Simulation summary

| compound | symmetry | system | theory | remark | result |
|---|---|---|---|---|---|
| adsorbed Co(CO)3(NO) on CoSi(100) (mixed Co/Si termination, I precoverage 4.3 nm⁻²) | - | 1.17 nm² cell | optB88-vdW//rev-vdW-DF2 | the same calculation in rev-vdW-DF2 missed its lab check on clean surfaces; the surface itself rearranges; an adsorbed state may be short-lived | E_ads (negative if bound) -1.83 eV |
| a-InGaZnO4 (low density, 4.75 g/cc) | - | Ga atom (bonded to 5 O; to 4 O without the defect; 3.71 Å from the defect) at an O vacancy with one H 4.1 Å away (charge +1; as H on metal; the missing O was bonded to 2 Ga and 1 Zn; the metals nearest to the vacant site are Zn at 2.0 Å, Ga at 2.5 Å, Ga at 3.3 Å, In at 3.6 Å and In at 3.7 Å) | DFT-r2SCAN | such values missed their lab check; a learned potential made the glass; includes a lasting rearrangement of the glass; the sign means little, as η is near 1 | ⁷¹Ga QCC (C_Q) -20.8 MHz; quadrupolar asymmetry 0.95 |
| orthorhombic (Pca2_1) Hf0.5Zr0.5O2(001) ferroelectric capacitor with W(110) electrodes at zero bias | - | 8 cation planes thick, ordered alloy, bcc W strained to fit the film, abrupt single-domain model, polarization counted from cubic fluorite, polarized from bottom to top, with one added H atom between cation planes 4 and 5 from the bottom, one per 79 Å², neutral cell | r2SCAN+rVV10 | not checked against measurements | E_f of the added H vs. H2 at 0 K (uncorrected) 1.03 eV; number of electrons donated by the defect to the bottom electrode's own atoms (Bader analysis) 0.12; defect-induced Bader electron gain of the top electrode's own atoms 0.09; Bader charge of the added H 0.60 e |
| Si0.5Ge0.5(001)/SiO2 heterostructure with the Si0.5Ge0.5 epitaxially strained to Si | - | Si atom (bonded to 1 O at 1.67 Å, 1 Si at 2.38 Å and 1 Ge at 2.43 Å; 1.4 Å from the defect's centre; 0.6 Å into the Si0.5Ge0.5 from the interface) at an O vacancy (charge 0; 0.2 Å into the Si0.5Ge0.5 from the interface) in a stack | PBEsol ΔSCF on HSE06 geometries | atoms' shifts narrowly missed their lab check; one small model of the interface; the alloy is an ordered stand-in; the frozen core made Si's shifts 12% too large in test molecules | Si 2p chemical shift relative to the same atom in the absence of the defect -0.64 eV; initial-state Si 2p binding energy shift relative to the same atom in the defect-free structure -0.10 eV; contribution of final-state screening to the silicon 2p XPS shift compared with the same atom without the defect -0.54 eV |
| TiSi2O6 (amorphous) | - | one Kr atom, at one cell's lowest site, centred 3.05 Å from the nearest atom of the undisturbed glass, closest contact Kr to O 3.16 Å | r2SCAN on r2SCAN+rVV10 geometries | not checked against measurements; a learned potential made the glass | E_sol (vs. free gas, < 0 if bound) 0.00 eV |
| NO on anatase TiO2(101) fluorinated to 5.2 nm⁻² terminal F plus 5.2 nm⁻² bridging F | - | coverage 0.86 per nm², intact | RPBE-D3//r2SCAN+rVV10 | not checked against measurements; the gap nearly closes, so it's sensitive to the cell and method | adsorption energy E_ads (negative = exothermic) -0.42 eV |
| elementary step CH3OH* → CH2OH* + H* on O-covered Ru(10-15) with 8.9 preadsorbed O atoms per nm² | - | 1.35 nm² cell | RPBE//rev-vdW-DF2 | the layer rearranges into a higher form than its reference, and a lower one may exist; the search may have missed a lower arrangement of the layer | activation energy from the adsorbed reactant 0.95 eV; ETS − E(separately adsorbed products) 0.16 eV; transition-state energy relative to that on the clean surface, both referenced to the gas phase 0.36 eV |
| m-HfO2 | - | Ba_Hf-Ba_Hf complex, charge 0, on the O site with 3 Hf at 2.04 to 2.14 Å, atom: Hf with 8 O at 2.03 to 2.64 Å, 2.6 Å from the defect | PBEsol ΔSCF on r2SCAN geometries | such values missed their lab check, which had only other elements; the frozen core may make Hf's shifts 10 to 20% too large | Hf 4f core-level shift relative to the perfect crystal -0.08 eV |
| the aqueous cleavage of the Si-O bond of Si(OSiH3)(OH)2-OSiH3 (a cluster model of SiO2) by H3PO4 | - | no further explicit waters, etchant at 1 mol/L, associative path | ωB97M-V/C-PCM//B3LYP-D4 | this method missed its lab check; the change with temperature is unreliable | log10 of the reaction rate per bond in 1/s from the Eyring equation at 80 °C with 1 M etchant -0.2; log10 of the reaction rate per bond in 1/s from the Eyring equation at 160 °C with 1 M etchant 0.3 |
| Cu substituted for Ni at the Ta-terminated WC-type TaN(0001) // Pnma NiSi(010) coincidence interface | - | one solute atom per 1.42 nm², matched at 5:19 surface cells, rotated by 7.4°, TaN strained by 3.5% and -3% | RPBE | not checked against measurements; an idealized interface, with no sites tried inside the TaN | minimum segregation energy over all sites, relative to a substitutional site in bulk NiSi (negative if bound) -0.64 eV |
| amorphous 4:1:1 indium-gallium-zinc oxide | - | In atom (bonded to 5 O; 2.87 Å from the defect) at an O vacancy holding two H (charge +2; as one H on metal and a hydroxyl; the missing O was bonded to 4 In; nearest metals In at 2.1 Å, In at 2.3 Å, In at 2.5 Å, In at 2.6 Å and Ga at 3.3 Å) | LAK on r2SCAN geometries | such values missed their lab check, which had only other elements; a learned potential made the glass | ¹¹⁵In quadrupolar coupling constant C_Q -254 MHz |
| amorphous oxide of Ga and Zn in the atomic ratio 1:1 | - | O atom (of a hydroxyl; neighbours Ga at 1.98 Å (which has 5 O), Zn at 1.98 Å (4 O), Zn at 2.00 Å (4 O); H at 1.019 Å; 1.02 Å from the defect) at interstitial H (charge +1; as a hydroxyl; nearest metals Zn at 2.3 Å, Ga at 2.3 Å, Zn at 2.4 Å, Ga at 2.6 Å and Ga at 2.6 Å), 1 eV broadening, energy scale calibrated to ZnO's measured peak | LAK with a full core hole on r2SCAN geometries | such values missed their lab check; a learned potential made the glass | O K-edge absorption onset at a cross section of 0.25 Mb 534.03 eV; center of gravity of the O K-edge absorption from 528 to 548 eV 540.05 eV; O K-edge XAS peak position (only peak) 538.7 eV |
| bare monoclinic ZrO2(-111) | - | surface Zr atom (bonded to 6 O and H; 1.4 Å below the adsorbate-free surface's top heavy atom) beside intact adsorbed SiHMe3, coverage 0.75 per nm² | r2SCAN on r2SCAN+rVV10 geometries | at best metastable, as a reacted form is lower | ground-state q_Bader(Zr) 2.61 e; Zr Bader charge (core-hole state, incl. hole charge) 2.65 e |
| enol-form hfacH on a clean Ta(110) surface | - | coverage 0.81 per nm², intact | r2SCAN+rVV10 | this method missed its lab check | adsorption energy E_ads (negative = exothermic) -4.71 eV |
| diamond (Fd-3m) with Tl on 1.56% of the C sites (2.8×10²¹ cm⁻³) | - | periodic array of neutral dopants, at the undoped r2SCAN lattice, no spin-orbit coupling | TASK on r2SCAN geometries | not checked against measurements | doping-induced energy shift of the lowest sublevel of the split minority-spin conduction band minimum 0.039 eV; spectral weight of the lowest component of the split conduction band minimum in the minority-spin channel 58 %; dopant-induced shift ΔE of the second-lowest sublevel of the minority-spin conduction-band edge 0.084 eV; spectral weight of the second-lowest-energy component of the split conduction band minimum in the minority-spin channel 28 % |
| amorphous oxide of In and Zn in the atomic ratio 5:1 | - | In atom (bonded to 6 O; 3.72 Å from the defect) at an O vacancy (charge 0; the missing O was bonded to 2 In and 1 Zn; nearest metals Zn at 1.7 Å, In at 2.1 Å, In at 2.5 Å, Zn at 2.7 Å and In at 3.0 Å) | DFT-r2SCAN | such values missed their lab check, which had only other elements; a learned potential made the glass; it may ionize in a larger cell | ¹¹⁵In quadrupolar coupling constant C_Q 226 MHz; quadrupolar asymmetry 0.41 |
| amorphous In-Ga oxide (In:Ga = 2:1) | - | 48 In atoms, defect-free, quenched sample 6 | DFT-r2SCAN | such values missed their lab check, which had only other elements; a learned potential made the glass | all-site mean magnitude of C_Q (e²qQ/h) for ¹¹⁵In 205 MHz; magnitude of the ¹¹⁵In quadrupole coupling constant C_Q averaged over the 20 atoms with 5 O nearest neighbors 206 MHz; magnitude of the ¹¹⁵In quadrupole coupling constant C_Q averaged over the 26 atoms with 6 O nearest neighbors 206 MHz |
| interstitial H near the Si(111)/SiO2 interface | - | 0.8 Å into the amorphous SiO2 from interface 2, bonded to 1 O at charge +1, bonded to 1 Si at charge -1 | HISS | one site in one model; a metastable level in HSE06; its rebonding leaves an atom further out short of a bond; the same calculation in HSE06 missed its lab check | thermodynamic transition level ε(+1/0) relative to the Si valence band maximum 0.88 eV; thermodynamic transition level ε(0/-1) relative to the Si valence band maximum 1.02 eV |
| amorphous 3:2:1 indium-gallium-zinc oxide | - | O atom (bonded to 1 In and 2 Ga; 2.95 Å from the defect) at interstitial H (charge +1; as a hydroxyl; nearest metals Zn at 2.3 Å, Ga at 2.4 Å, In at 2.6 Å, Ga at 3.0 Å and In at 3.0 Å) | DFT-r2SCAN | such values missed their lab check; a learned potential made the glass | C_Q (e²qQ/h) of ¹⁷O 4.88 MHz; quadrupolar asymmetry 0.20 |
| bare (100) face of MgO | - | surface Mg atom (bonded to 5 O; 2.2 Å below the adsorbate-free surface's top heavy atom) beside intact adsorbed SiHCl3, coverage 0.71 per nm² | r2SCAN ΔSCF on r2SCAN+rVV10 geometries | its lab check passed, but had no case like this; its calibration, in a metal, may not carry over; a bond of the surface opens | Mg 2p3/2 core ionization energy (relative to the vacuum level of the surface with no adsorbate, calibrated using one experimental peak) 53.62 eV |
| the reactant complex of the gas-phase reaction CoCp2 + Si(OH)3(Si(OH)3) → Co(Si(OH)3)Cp + Si(OH)3(cyclo[CHCHCHCHCH]) | - | doublet; second reactant: a molecular model of an oxygen vacancy, which is an Si-Si bond; surface modeled: silica | ωB97X-D3(BJ) | - | Co–C separation for the bond that undergoes scission in the reaction 2.08 Å; Co-C Mayer bond order (bond broken by the reaction) 2.29; length of the silicon–silicon bond that breaks during the reaction 2.33 Å; Mayer BO for the Si-Si bond that undergoes cleavage 0.89; d(Co–Si) for the bond formed by the reaction 4.48 Å; MBO(Co–Si) for the bond formed during the reaction 0.00 |
| zircon (ZrSiO4) | - | P_Si-V_Zr complex, charge 0, spin 1/2, about C1 symmetry, nucleus: Zr with 8 O at 1.97 to 2.38 Å, 2.38 Å from the atom with the most spin | r2SCAN on HSE06 geometries | this charge is never the stable one; the isotropic part lacks core polarization; in a test radical the isotropic part was over 25% off the all-electron value | ⁹¹Zr anisotropic hyperfine coupling constant b (A∥ = a + 2b) 0.41 MHz |
| the reaction CHCHCCH* → CHCCHC* + H* on Rh(100) | - | - | optB88-vdW//rev-vdW-DF2 | not checked against measurements | ΔEr (each adsorbed species calculated separately) 0.21 eV |
| C | Fd-3m, cubic | C_i center, net spin 0 μB at charge 0 and 1 μB at charge -1 | DFT-r2SCAN | the spin is unsure; may be a broken-symmetry spin state; this method missed its lab check | transition level ε(0/−1) measured from the VBM 3.69 eV; transition level ε(0/−1) measured down from the CBM 0.67 eV |